* rutile iridium oxide, +1% (110) biaxial strain: MACE-MPA-0 (machine-learned potential) (remark: without LO-TO splitting) highest phonon wavenumber at q = 0 (without LO–TO splitting) 653 cm^-1 [expt.: unstrained IrO2 (rutile, P42/mnm): highest zone-centre phonon 752 cm⁻¹ (A1g, highest of Raman-active modes only, Raman scattering)]